Relaxed structures from a DFT study of an O vacancy near the interface of orthorhombic Hf0.5Zr0.5O2(100) on amorphous Al2O3

They can include metastable forms and reference structures, such as a clean host or a free molecule. Learned potentials proposed many of the starting structures, and made any amorphous part.

A reaction's end (Al54HHf25O180Zr25, charge +1), relaxed in r2SCAN:
285
Lattice="11.3069 0 0 0.0483 11.343 0 0 0 24.4208" pbc="T T T"
O 7.1 3.952 0.044
O 6.197 1.58 0.095
O 3.603 8.177 0.111
O 7.483 8.709 0.124
O 4.474 10.767 0.091
O 1.372 3.399 0.165
O 4.682 4.474 0.234
O 8.608 6.122 0.159
O 10.064 10.076 0.373
O 8.977 2.173 0.496
O 11.12 6.442 0.519
O 1.803 10.975 0.52
Zr 6.425 11.074 0.924
Zr 4.135 6.384 1.05
Zr 1.911 1.64 1.13
Zr 8.861 4.255 1.139
Zr 11.097 8.318 1.213
Hf 1.071 5.065 1.413
Hf 9.872 0.616 1.537
Hf 5.542 3.034 1.46
Hf 7.54 7.219 1.501
Hf 3.248 9.729 1.459
O 3.787 1.818 1.806
O 8.166 10.948 1.965
O 10.646 4.037 2.069
O 1.545 8.588 2.058
O 5.924 6.176 2.236
O 9.443 7.925 2.417
O 0.412 1.142 2.491
O 2.795 5.642 2.53
O 5.091 10.213 2.472
O 7.311 3.415 2.566
O 6.07 1.219 2.709
O 3.868 8.003 2.737
O 1.634 3.401 2.787
O 8.369 5.678 2.801
O 10.584 10.275 2.85
O 0.377 6.4 3.109
O 7.101 8.542 3.119
O 2.647 10.944 3.121
O 9.396 1.758 3.22
O 4.882 3.94 3.224
Zr 4.355 0.651 3.714
Zr 8.81 9.669 3.698
Zr 11.144 2.904 3.774
Zr 2.115 7.436 3.783
Zr 6.594 5.138 3.864
Hf 7.561 1.857 4.071
Hf 3.074 4.099 4.109
Hf 9.881 6.386 4.07
Hf 5.33 8.67 4.086
Hf 0.807 10.913 4.086
O 3.18 2.033 4.628
O 0.952 8.876 4.641
O 7.721 11.127 4.629
O 10.003 4.352 4.663
O 5.456 6.63 4.709
O 0.161 1.295 5.135
O 2.426 5.84 5.141
O 9.224 8.114 5.098
O 4.701 10.409 5.133
O 6.95 3.55 5.204
O 5.811 1.326 5.381
O 1.317 3.572 5.415
O 8.104 5.855 5.404
O 3.565 8.146 5.387
O 10.372 10.392 5.423
O 8.853 2.043 5.838
O 11.137 6.581 5.82
O 6.626 8.866 5.83
O 2.097 11.097 5.844
O 4.356 4.308 5.85
Zr 1.972 1.809 6.399
Zr 8.764 4.106 6.415
Zr 4.248 6.385 6.408
Zr 11.029 8.65 6.386
Zr 6.529 10.926 6.385
Hf 10.008 0.64 6.708
Hf 5.517 2.905 6.748
Hf 0.981 5.169 6.724
Hf 7.779 7.446 6.725
Hf 3.282 9.722 6.735
O 3.809 1.741 7.303
O 10.599 4.009 7.305
O 6.101 6.277 7.275
O 1.565 8.592 7.286
O 8.347 10.841 7.308
O 0.479 1.136 7.747
O 2.752 5.682 7.735
O 7.287 3.438 7.799
O 9.548 7.976 7.775
O 5.072 10.234 7.824
O 6.175 1.179 8.045
O 8.463 5.707 8.035
O 3.938 7.982 8.011
O 10.7 10.224 8.01
O 1.629 3.42 8.064
O 9.429 1.777 8.494
O 4.917 4.021 8.506
O 0.395 6.309 8.477
O 7.198 8.55 8.5
O 2.718 10.826 8.519
Zr 6.642 5.194 9.04
Zr 2.15 7.427 9.006
Zr 8.91 9.739 9.048
Zr 4.405 0.637 9.053
Zr 11.131 2.89 9.05
Hf 0.851 10.862 9.291
Hf 7.627 1.893 9.404
Hf 3.101 4.08 9.36
Hf 9.909 6.407 9.37
Hf 5.396 8.671 9.391
O 3.207 2.028 9.933
O 5.434 6.624 9.852
O 0.956 8.838 9.907
O 10.039 4.367 9.973
O 7.761 11.197 9.974
O 0.226 1.228 10.322
O 2.474 5.807 10.274
O 7.001 3.603 10.405
O 9.317 8.14 10.43
O 8.093 5.902 10.64
O 4.8 10.413 10.564
O 10.347 10.455 10.608
O 5.763 1.396 10.713
O 3.573 8.171 10.673
O 1.337 3.544 10.762
O 6.732 8.944 11.106
O 8.89 2.044 11.187
O 4.383 4.33 11.2
O 11.139 6.593 11.239
O 2.145 10.957 11.211
Zr 1.913 1.617 11.544
Zr 4.186 6.386 11.608
Zr 11.126 8.767 11.64
Zr 8.707 4.16 11.665
Zr 6.626 10.974 11.705
Hf 7.88 7.509 11.949
Hf 0.898 5.099 11.993
Hf 5.417 2.893 12.128
Hf 3.467 9.679 12.127
Hf 10.047 0.598 12.156
O 6.033 6.717 12.418
O 3.537 1.949 12.717
O 10.515 4.075 12.652
O 8.52 10.64 12.73
O 2.522 5.952 12.766
O 1.59 8.532 12.757
O 0.4 1.603 12.952
O 7.106 3.692 13.004
O 9.73 8.102 13.138
O 11.167 10.337 13.082
O 6.52 1.246 13.169
O 8.62 5.813 13.267
O 3.987 7.876 13.384
O 5.331 10.348 13.399
O 7.399 8.327 13.838
O 9.377 1.906 13.89
O 1.442 3.809 13.905
O 2.876 10.419 13.937
Al 10.954 2.917 13.958
Al 2.188 7.192 14.021
Al 5.732 7.645 14.001
Al 8.84 9.434 14.124
Al 7.739 2.541 14.228
Al 2.955 2.805 14.186
O 4.454 3.742 14.154
O 0.322 6.205 14.24
Al 9.93 6.691 14.242
Al 1.205 9.876 14.204
Al 6.108 0.313 14.644
Al 7.637 5.513 14.762
O 5.928 5.994 14.832
H 8.332 0.127 15.108
Al 4.193 9.909 15.076
Al 4.441 5.104 15.225
O 7.802 10.687 15.231
O 2.772 5.835 15.32
O 1.578 8.357 15.258
O 8.069 3.943 15.389
Al 1.002 4.92 15.367
O 6.893 1.682 15.494
O 2.364 1.964 15.506
O 5.303 8.498 15.504
O 10.803 3.838 15.558
O 0.734 10.912 15.63
O 8.89 6.489 15.687
O 4.995 11.311 15.869
Al 1.613 0.831 16.512
Al 10.86 9.856 16.451
Al 9.343 3.867 16.64
O 3.202 9.87 16.561
O 4.399 4.839 16.971
Al 2.132 8.596 16.952
Al 8.219 10.24 17.031
Al 6.078 8.092 17.051
Al 7.266 1.911 17.167
O 1.159 5.218 17.184
O 9.034 2.222 17.264
O 7.824 8.566 17.267
O 6.62 6.396 17.417
Al 2.902 5.645 17.517
O 9.805 10.864 17.479
Al 4.289 10.967 17.534
Al 8.554 6.798 17.592
O 0.442 1.407 17.731
O 0.62 9.123 17.744
O 7.259 0.217 17.764
O 3.068 7.365 17.768
O 2.739 0.588 17.87
O 6.412 3.165 17.889
Al 5.91 4.8 17.919
O 8.957 5.001 17.945
O 5.322 9.388 17.944
Al 10.101 1.155 18.229
O 10.273 7.098 18.247
Al 0.183 5.826 18.568
O 5.02 0.264 19.032
Al 1.601 1.085 19.17
O 3.069 5.338 19.32
Al 11.289 8.319 19.261
Al 6.862 0.085 19.483
O 1.173 6.992 19.455
Al 4.971 9.205 19.633
O 1.641 2.841 19.741
O 5.812 4.909 19.676
O 7.941 6.768 19.714
O 10.16 2.1 19.771
O 10.817 4.72 19.76
Al 3.015 7.241 19.768
O 3.189 9.194 19.84
Al 9.005 5.119 19.946
O 4.959 7.46 19.864
O 8.735 0.154 20.031
O 0.482 11.18 19.951
O 9.78 8.884 20.116
O 4.411 2.814 20.331
O 8.081 3.684 20.313
Al 3.02 3.867 20.255
Al 6.269 6.43 20.341
O 6.773 1.61 20.373
Al 0.046 3.191 20.408
O 6.399 9.988 20.365
O 2.709 0.544 20.52
Al 4.392 1.063 20.456
Al 6.236 3.353 20.479
Al 8.565 1.957 20.635
Al 10.215 10.57 20.649
Al 2.013 10.234 20.738
O 0.779 8.932 20.947
Al 8.867 7.674 21.125
O 9.293 5.976 21.562
O 2.999 7.171 21.799
O 2.493 4.286 21.944
O 4.968 0.284 21.968
O 7.721 8.685 22.049
O 0.187 2.752 22.118
O 6.375 6.241 22.08
Al 6.291 10.292 22.109
O 6.189 3.505 22.288
O 8.711 2.055 22.406
O 0.444 6.34 22.438
Al 0.249 8.101 22.392
O 2.746 10.091 22.414
O 10.272 10.555 22.403
Al 2.104 5.893 22.645
O 5.264 8.885 22.552
Al 3.558 8.549 22.801
Al 1.763 2.971 22.914
O 9.85 7.976 22.903
Al 3.61 0.127 23.111
Al 6.559 7.772 23.11
Al 10.039 5.996 23.28
O 2.712 1.596 23.394
Al 7.259 2.484 23.381
Al 10.162 2.46 23.416
Al 6.028 4.968 23.405
Al 8.832 9.573 23.396
O 7.418 10.87 23.37
O 10.017 4.22 23.77
O 0.802 8.927 23.815
Al 0.233 10.671 23.805
O 11.134 1.088 24.222
O 5.912 6.676 24.341
O 2.407 5.833 24.374

A reaction's end (Al54HHf25O180Zr25, charge +1), relaxed in HSE06:
285
Lattice="11.3069 0 0 0.0483 11.343 0 0 0 24.4208" pbc="T T T"
O 6.209 1.596 0.099
O 7.111 3.966 0.062
O 3.619 8.176 0.112
O 7.529 8.681 0.105
O 4.485 10.776 0.09
O 1.394 3.395 0.182
O 4.701 4.492 0.23
O 8.63 6.11 0.176
O 10.072 10.081 0.387
O 8.967 2.188 0.478
O 11.137 6.466 0.52
O 1.806 10.992 0.52
Zr 6.411 11.108 0.939
Zr 1.911 1.636 1.138
Zr 8.867 4.255 1.149
Zr 4.145 6.383 1.05
Zr 11.097 8.323 1.225
Hf 1.074 5.068 1.418
Hf 9.863 0.623 1.546
Hf 5.538 3.043 1.463
Hf 7.551 7.217 1.503
Hf 3.243 9.732 1.455
O 3.777 1.828 1.812
O 8.153 10.962 1.963
O 10.643 4.055 2.082
O 1.531 8.612 2.074
O 5.922 6.195 2.241
O 9.447 7.929 2.42
O 0.408 1.149 2.49
O 2.793 5.651 2.522
O 5.08 10.222 2.462
O 7.302 3.42 2.567
O 6.052 1.223 2.708
O 3.85 8.008 2.735
O 1.619 3.409 2.795
O 8.361 5.677 2.804
O 10.552 10.295 2.868
O 0.377 6.414 3.107
O 7.097 8.556 3.101
O 2.643 10.957 3.112
O 9.39 1.782 3.207
O 4.878 3.96 3.216
Zr 4.341 0.64 3.715
Zr 8.792 9.659 3.7
Zr 11.14 2.897 3.775
Zr 2.107 7.432 3.782
Zr 6.586 5.133 3.859
Hf 7.554 1.848 4.071
Hf 3.068 4.091 4.11
Hf 9.881 6.372 4.077
Hf 5.324 8.652 4.08
Hf 0.799 10.9 4.092
O 3.187 2.03 4.631
O 7.732 11.122 4.634
O 10.014 4.345 4.675
O 5.459 6.622 4.715
O 0.955 8.867 4.658
O 0.151 1.287 5.124
O 2.416 5.832 5.128
O 9.218 8.106 5.091
O 4.694 10.393 5.111
O 6.938 3.54 5.187
O 5.809 1.301 5.374
O 1.314 3.555 5.415
O 8.103 5.831 5.401
O 3.559 8.125 5.381
O 10.38 10.374 5.442
O 8.849 2.042 5.826
O 4.348 4.307 5.843
O 11.13 6.582 5.821
O 6.63 8.864 5.805
O 2.095 11.1 5.827
Zr 1.95 1.79 6.393
Zr 8.747 4.083 6.412
Zr 4.228 6.365 6.401
Zr 11.003 8.634 6.397
Zr 6.51 10.901 6.376
Hf 9.981 0.621 6.715
Hf 5.492 2.879 6.735
Hf 0.958 5.148 6.723
Hf 7.757 7.424 6.719
Hf 3.252 9.7 6.726
O 3.777 1.733 7.3
O 10.573 4.004 7.315
O 6.075 6.271 7.273
O 1.527 8.597 7.309
O 8.313 10.841 7.317
O 0.454 1.12 7.732
O 2.724 5.674 7.716
O 7.258 3.417 7.765
O 9.522 7.957 7.771
O 5.041 10.212 7.785
O 6.135 1.158 8.036
O 8.432 5.684 8.036
O 3.894 7.958 7.997
O 10.644 10.21 8.036
O 1.604 3.399 8.056
O 9.407 1.777 8.483
O 4.901 3.995 8.493
O 0.374 6.299 8.481
O 7.173 8.543 8.461
O 2.688 10.815 8.494
Zr 4.376 0.594 9.03
Zr 11.113 2.862 9.041
Zr 6.616 5.149 9.025
Zr 2.12 7.392 9
Zr 8.851 9.721 9.063
Hf 0.828 10.819 9.294
Hf 7.601 1.844 9.395
Hf 3.091 4.015 9.357
Hf 9.881 6.387 9.369
Hf 5.369 8.605 9.371
O 5.409 6.562 9.839
O 3.189 1.978 9.928
O 0.933 8.804 9.935
O 10.07 4.359 9.997
O 7.715 11.171 9.974
O 2.448 5.746 10.248
O 0.201 1.197 10.302
O 7.035 3.572 10.358
O 9.283 8.119 10.43
O 4.741 10.354 10.487
O 8.078 5.85 10.637
O 10.325 10.43 10.642
O 5.728 1.363 10.721
O 1.315 3.491 10.732
O 3.542 8.08 10.655
O 6.731 8.897 11.024
O 8.903 2.03 11.163
O 4.376 4.25 11.219
O 2.103 10.932 11.19
O 11.087 6.609 11.261
Zr 1.885 1.572 11.52
Zr 8.677 4.099 11.643
Zr 4.12 6.294 11.605
Zr 11.073 8.758 11.656
Zr 6.489 10.904 11.692
Hf 0.843 5.065 11.928
Hf 7.811 7.451 11.914
Hf 3.396 9.574 12.105
Hf 10.021 0.597 12.165
Hf 5.357 2.773 12.22
O 5.945 6.725 12.374
O 3.45 1.955 12.74
O 10.476 4.101 12.656
O 2.423 5.921 12.73
O 8.419 10.679 12.661
O 1.515 8.53 12.777
O 0.393 1.605 12.928
O 7.126 3.509 12.996
O 6.217 0.997 13.209
O 9.663 8.164 13.197
O 5.181 9.938 13.173
O 11.083 10.328 13.156
O 8.556 5.814 13.296
O 3.853 7.737 13.403
O 7.325 8.273 13.773
O 9.425 1.971 13.878
Al 10.987 2.945 13.939
O 1.398 3.828 13.881
Al 5.622 7.702 13.922
O 2.847 10.42 13.905
Al 2.12 7.165 14.017
Al 8.598 9.499 13.992
Al 2.905 2.841 14.184
O 4.42 3.752 14.154
Al 9.906 6.693 14.203
Al 1.19 9.881 14.21
O 0.295 6.236 14.272
Al 7.912 2.708 14.351
Al 6.418 0.319 14.826
O 5.895 6.031 14.804
Al 7.622 5.679 14.865
Al 4.229 9.947 14.981
Al 4.426 5.128 15.212
O 7.82 10.523 15.242
O 2.736 5.811 15.314
O 1.548 8.374 15.283
Al 0.996 4.938 15.373
O 7.033 1.781 15.504
O 8.118 4.094 15.457
O 5.294 8.511 15.474
O 2.317 2.08 15.553
O 10.821 3.852 15.568
H 10.036 9.204 15.559
O 0.775 10.952 15.647
O 8.927 6.624 15.695
O 5.08 11.31 15.79
Al 1.637 0.889 16.528
O 3.255 9.905 16.503
Al 9.413 3.925 16.691
Al 11.043 9.987 16.657
Al 2.216 8.616 16.934
O 4.418 4.887 16.963
Al 6.134 8.138 16.994
Al 8.222 10.297 16.957
Al 7.343 1.981 17.197
O 1.163 5.237 17.201
O 9.094 2.291 17.334
O 7.877 8.613 17.288
O 6.681 6.429 17.373
Al 2.908 5.654 17.525
O 9.808 10.878 17.481
Al 4.34 10.984 17.482
Al 8.61 6.879 17.631
O 7.29 0.278 17.733
O 0.444 1.341 17.778
O 3.104 7.373 17.766
O 0.756 9.174 17.835
O 2.781 0.61 17.852
O 6.451 3.231 17.861
Al 5.929 4.855 17.909
O 5.363 9.411 17.921
O 9.062 5.085 17.966
Al 10.088 1.148 18.316
O 10.339 7.183 18.259
Al 0.201 5.863 18.576
O 5.057 0.293 18.997
Al 1.637 1.08 19.182
O 3.111 5.343 19.322
Al 0.059 8.338 19.322
Al 6.888 0.117 19.449
O 1.224 6.995 19.472
Al 5.017 9.22 19.612
O 1.684 2.843 19.748
O 5.856 4.938 19.671
O 7.991 6.796 19.716
O 10.215 2.15 19.815
O 10.866 4.758 19.788
Al 3.064 7.249 19.774
O 3.24 9.198 19.849
O 8.825 0.212 19.946
O 5.011 7.478 19.857
Al 9.054 5.151 19.965
O 0.526 11.181 19.991
O 9.838 8.906 20.151
O 6.828 1.636 20.347
O 4.456 2.828 20.338
O 8.116 3.72 20.305
Al 3.059 3.876 20.261
Al 6.318 6.452 20.349
Al 4.433 1.072 20.44
Al 0.105 3.23 20.433
O 6.435 10.03 20.352
O 2.757 0.54 20.509
Al 6.276 3.381 20.487
Al 8.609 2.006 20.638
Al 10.252 10.591 20.669
Al 2.064 10.234 20.751
O 0.835 8.933 20.978
Al 8.909 7.699 21.15
O 9.322 5.999 21.577
O 3.043 7.173 21.805
O 2.516 4.296 21.946
O 4.999 0.296 21.958
O 7.742 8.71 22.038
O 0.224 2.778 22.139
O 6.419 6.255 22.085
Al 6.319 10.299 22.108
O 6.242 3.521 22.295
O 8.74 2.072 22.404
Al 0.27 8.117 22.419
O 2.786 10.096 22.421
O 10.279 10.57 22.417
O 0.47 6.361 22.452
O 5.299 8.892 22.55
Al 2.129 5.907 22.649
Al 3.598 8.554 22.804
Al 1.797 2.986 22.934
O 9.866 7.99 22.909
Al 3.641 0.142 23.106
Al 6.592 7.781 23.115
Al 10.062 6.007 23.303
O 2.732 1.602 23.4
Al 7.306 2.498 23.412
Al 10.188 2.478 23.423
Al 6.058 4.982 23.414
Al 8.839 9.58 23.412
O 7.421 10.868 23.394
O 10.039 4.231 23.791
O 0.806 8.947 23.839
Al 0.234 10.683 23.825
O 11.133 1.099 24.237
O 5.925 6.686 24.34
O 2.424 5.83 24.377

A reaction's end (Al54HHf25O180Zr25, charge +1), relaxed in HSE06:
285
Lattice="11.3069 0 0 0.0483 11.343 0 0 0 24.4208" pbc="T T T"
O 6.207 1.596 0.109
O 7.112 3.968 0.084
O 3.619 8.177 0.114
O 7.536 8.682 0.109
O 4.488 10.771 0.088
O 1.398 3.397 0.176
O 4.701 4.495 0.231
O 8.635 6.108 0.176
O 10.073 10.079 0.388
O 8.94 2.182 0.456
O 11.138 6.467 0.514
O 1.809 10.998 0.514
Zr 6.404 11.116 0.957
Zr 1.911 1.641 1.141
Zr 4.146 6.388 1.057
Zr 8.866 4.257 1.16
Zr 11.098 8.322 1.239
Hf 1.079 5.069 1.419
Hf 5.538 3.046 1.469
Hf 7.55 7.217 1.509
Hf 3.243 9.737 1.458
Hf 9.861 0.625 1.552
O 3.777 1.829 1.809
O 8.153 10.964 1.961
O 10.649 4.049 2.072
O 1.533 8.622 2.074
O 5.922 6.194 2.243
O 9.445 7.933 2.423
O 0.408 1.152 2.491
O 2.792 5.655 2.522
O 5.077 10.228 2.465
O 7.303 3.422 2.574
O 6.05 1.225 2.709
O 3.849 8.013 2.731
O 1.621 3.413 2.79
O 8.363 5.678 2.795
O 10.547 10.304 2.865
O 0.374 6.428 3.09
O 7.094 8.56 3.096
O 2.64 10.963 3.109
O 9.388 1.793 3.197
O 4.876 3.961 3.215
Zr 4.338 0.648 3.722
Zr 8.788 9.668 3.705
Zr 11.143 2.902 3.778
Zr 2.106 7.441 3.784
Zr 6.584 5.139 3.863
Hf 7.553 1.856 4.078
Hf 3.068 4.097 4.113
Hf 9.88 6.382 4.075
Hf 5.322 8.66 4.083
Hf 0.797 10.908 4.095
O 3.183 2.037 4.629
O 0.948 8.874 4.65
O 7.729 11.131 4.629
O 10.015 4.354 4.667
O 5.449 6.63 4.706
O 0.147 1.296 5.124
O 2.41 5.84 5.122
O 9.214 8.116 5.089
O 4.688 10.402 5.113
O 6.935 3.548 5.189
O 5.806 1.309 5.37
O 1.312 3.56 5.408
O 8.096 5.843 5.374
O 3.553 8.136 5.375
O 10.377 10.383 5.438
O 8.847 2.048 5.819
O 4.345 4.316 5.837
O 11.127 6.591 5.808
O 6.627 8.876 5.793
O 2.09 11.108 5.824
Zr 1.945 1.798 6.397
Zr 8.745 4.099 6.405
Zr 4.221 6.377 6.399
Zr 11.003 8.646 6.396
Zr 6.504 10.912 6.38
Hf 9.975 0.63 6.719
Hf 5.489 2.888 6.737
Hf 0.957 5.157 6.719
Hf 7.759 7.435 6.705
Hf 3.251 9.71 6.731
O 3.774 1.737 7.295
O 10.573 4.008 7.309
O 6.073 6.283 7.252
O 1.524 8.612 7.3
O 8.308 10.846 7.309
O 0.45 1.131 7.735
O 2.724 5.682 7.705
O 7.257 3.429 7.76
O 9.519 7.973 7.765
O 5.041 10.221 7.787
O 6.133 1.172 8.028
O 1.603 3.408 8.049
O 8.448 5.688 7.976
O 3.888 7.971 7.99
O 10.636 10.222 8.032
O 7.166 8.537 8.445
O 9.402 1.793 8.478
O 4.897 3.998 8.483
O 0.377 6.316 8.45
O 2.683 10.831 8.488
Zr 4.376 0.601 9.026
Zr 11.108 2.879 9.04
Zr 6.616 5.173 8.996
Zr 2.116 7.401 8.995
Zr 8.835 9.734 9.068
Hf 9.878 6.418 9.339
Hf 0.82 10.833 9.29
Hf 7.597 1.872 9.4
Hf 3.093 4.022 9.355
Hf 5.373 8.593 9.384
O 5.37 6.554 9.818
O 3.19 1.985 9.924
O 0.935 8.827 9.923
O 10.091 4.397 10.005
O 7.699 11.193 9.951
O 2.445 5.752 10.231
O 0.186 1.208 10.309
O 7.023 3.606 10.349
O 9.288 8.14 10.428
O 8.059 5.898 10.507
O 4.723 10.356 10.495
O 10.311 10.449 10.627
O 5.726 1.375 10.708
O 1.307 3.498 10.714
O 3.519 8.08 10.652
O 6.753 8.917 10.992
O 8.898 2.057 11.15
O 4.358 4.25 11.231
O 11.1 6.645 11.198
O 2.099 10.939 11.191
Zr 1.888 1.581 11.515
Zr 8.638 4.168 11.618
Zr 4.08 6.288 11.614
Zr 11.064 8.783 11.639
Zr 6.478 10.898 11.658
Hf 0.775 5.07 11.883
Hf 7.839 7.417 11.907
Hf 10.043 0.658 12.14
Hf 3.375 9.558 12.102
Hf 5.331 2.759 12.233
O 5.894 6.822 12.325
O 8.404 10.757 12.619
O 10.449 4.135 12.673
O 2.337 5.934 12.722
O 3.417 1.993 12.754
O 1.489 8.557 12.799
O 0.408 1.673 12.915
O 7.112 3.419 12.992
O 8.324 5.733 13.03
O 11.103 10.389 13.123
O 6.095 0.93 13.199
O 9.689 8.211 13.214
O 5.188 9.806 13.18
O 3.811 7.705 13.403
O 7.342 8.293 13.755
O 9.459 1.976 13.901
O 1.371 3.887 13.936
Al 5.601 7.816 13.853
Al 8.571 9.563 13.897
O 2.87 10.456 13.898
Al 10.989 2.993 13.96
Al 2.13 7.155 14.047
Al 2.874 2.877 14.204
O 4.407 3.773 14.165
Al 1.205 9.929 14.193
Al 7.967 2.744 14.357
O 0.32 6.391 14.487
Al 7.662 5.686 14.636
Al 6.419 0.341 14.815
O 5.942 6.072 14.792
Al 10.38 7.598 14.808
Al 4.221 9.96 14.994
Al 4.478 5.16 15.207
O 7.826 10.526 15.214
O 1.653 8.417 15.287
O 8.178 4.178 15.409
Al 0.97 4.979 15.415
O 2.774 5.817 15.358
O 7.06 1.802 15.478
O 2.283 2.026 15.519
O 5.268 8.508 15.476
O 10.82 3.872 15.624
O 8.853 6.792 15.561
O 0.75 10.901 15.66
O 5.104 11.312 15.8
H 8.401 7.612 15.869
Al 1.606 0.85 16.52
Al 11.001 9.777 16.537
O 3.274 9.935 16.532
Al 9.398 3.929 16.715
Al 8.217 10.278 16.923
O 4.456 4.896 16.962
Al 6.061 8.108 16.998
Al 2.247 8.639 16.963
Al 7.348 1.96 17.183
O 1.175 5.259 17.235
O 7.873 8.554 17.214
O 9.092 2.275 17.33
O 9.827 10.79 17.396
Al 2.934 5.668 17.491
O 6.651 6.455 17.494
Al 4.349 11.016 17.486
O 7.298 0.254 17.716
O 2.786 0.634 17.844
O 0.436 1.327 17.781
O 6.468 3.217 17.844
O 3.138 7.384 17.783
O 0.751 9.125 17.831
Al 5.936 4.833 17.932
O 5.388 9.415 17.939
O 8.991 5.085 17.998
Al 8.486 6.869 17.988
Al 10.084 1.081 18.29
O 10.302 7.141 18.337
Al 0.229 5.856 18.618
O 5.07 0.309 18.996
Al 1.64 1.074 19.166
O 3.129 5.341 19.309
Al 0.066 8.339 19.336
Al 6.892 0.107 19.438
O 1.234 6.996 19.498
Al 5.019 9.216 19.626
O 1.7 2.836 19.741
O 5.879 4.91 19.698
O 10.223 2.124 19.797
O 10.876 4.726 19.795
O 7.975 6.815 19.774
Al 3.072 7.241 19.776
O 3.242 9.197 19.85
O 8.851 0.189 19.892
O 5.009 7.475 19.879
Al 9.092 5.099 20.033
O 0.535 11.167 19.987
O 9.834 8.896 20.161
O 6.853 1.617 20.347
O 8.13 3.696 20.333
Al 3.071 3.874 20.253
Al 4.43 1.068 20.443
O 4.469 2.822 20.354
Al 0.119 3.188 20.424
Al 6.288 6.434 20.385
O 6.44 10.03 20.357
O 2.758 0.535 20.5
Al 6.29 3.357 20.529
Al 8.629 1.979 20.632
Al 10.267 10.581 20.671
Al 2.067 10.234 20.753
O 0.831 8.936 20.989
Al 8.939 7.707 21.214
O 9.33 5.989 21.595
O 3.046 7.173 21.81
O 2.523 4.296 21.939
O 4.996 0.292 21.957
O 0.235 2.765 22.135
O 6.423 6.246 22.108
O 7.743 8.711 22.052
Al 6.319 10.304 22.115
O 6.27 3.503 22.323
O 8.761 2.049 22.396
Al 0.287 8.111 22.432
O 2.788 10.095 22.421
O 10.277 10.577 22.418
O 0.476 6.355 22.453
O 5.301 8.89 22.548
Al 2.137 5.902 22.651
Al 3.6 8.555 22.809
Al 1.807 2.987 22.931
O 9.874 7.991 22.902
Al 3.641 0.14 23.111
Al 6.593 7.785 23.13
Al 10.077 5.997 23.328
O 2.738 1.603 23.396
Al 10.197 2.472 23.418
Al 6.063 4.971 23.433
Al 8.836 9.595 23.426
O 7.421 10.875 23.397
Al 7.351 2.481 23.454
O 10.041 4.221 23.792
O 0.807 8.948 23.848
Al 0.235 10.685 23.832
O 11.129 1.102 24.246
O 2.427 5.831 24.378
O 5.928 6.691 24.352
